Computed values

crystal & space group & system & method & cell volume per atom [A^3/atom] \\
\hline
MnFeNi4Si2 & P4/mmm & - & MACE-MPA-0 (machine-learned potential) & 11.2 \\
Nb5V5Pd2 & Pmmm, no. 47 & (1,1) superlattice & DFT-r2SCAN & 15.7 \\
TaPd5 & C2/m & - & DFT-HSE06 & 15.1 \\
chalcopyrite MgGeAs2 & - & - & DFT-r2SCAN & 24.6 \\
Cd2C3 & C2/m, no. 12 & - & DFT-r2SCAN & 15.1 \\
InSn & P-6m2 & 3 + 3 superlattice & DFT-PBEsol & 26.0 \\
ordered In0.5Ga0.5As0.25P0.25Sb0.5 & P2, no. 3 & (1,1) superlattice & DFT-r2SCAN & 27.9 \\
ordered Si0.5Ge0.5O2 & P21, no. 4 & (2,2) superlattice & PET-OMat-S+D3(BJ) (machine-learned potential) & 14.1 \\